Formula, Space group, Case, Functional, Remark, Surface formation energy [J m-2]
orthorhombic Ag2 Ba1 Ge1 S4, I222, "(0 0 1) slab, thickness t = 15.9 Å", PET-OMat-S (machine-learned potential), -, 0.2
tetragonal N5 Nb4, I4/m, "(1 0 0) slab, thickness t = 6.8 Å", HSE06 hybrid DFT, doubtful: it includes the strain energy of another functional's geometry, 1.9